Computed values

When the etch step *HfF2 + HF(g) → *HfF2-F + H (on 1 O), where F is shared with Hf (HF splitting its H-F bond; once the site has reacted with 2 HF) on uncovered amorphous HfO2 surface (1.19 nm² supercell) is calculated with r2SCAN+rVV10 (remark: one patch of a glass that a learned potential made; the reference surface relaxed to a lower form; the site starts with other ligands than the equation's), the bond length of the newly formed Hf–F bond in the product state is 2.34 Å.